According to r2SCAN + transition-state theory, H_i in a-In-Mg-O (In:Mg = 5:1) (simulation cell of 145 atoms, sample ID 1) (remark: a learned potential made the glass; the activation energy is too high, to judge by measurements on In-Ga-Zn oxides) has an E_a of defect diffusion in charge state +1, 100–400 °C of 1.28 eV and a log10 of the Arrhenius prefactor of the diffusivity in cm²/s for charge +1 between 100 and 400 °C of -2.5.

At the DD-PBE0 + transition-state theory with r2SCAN prefactors level, oxygen vacancy in amorphous Ga–Zn–O (Ga:Zn = 5:1) (simulation cell of 174 atoms, sample ID 4) (remark: a learned potential made the glass; not checked against measurements; corrected for the glass's own relaxation) shows an E_a of defect diffusion in charge state +2, 100–400 °C of 1.67 eV and a log10 of the Arrhenius prefactor of the diffusivity in cm²/s for charge +2 between 100 and 400 °C of -1.4.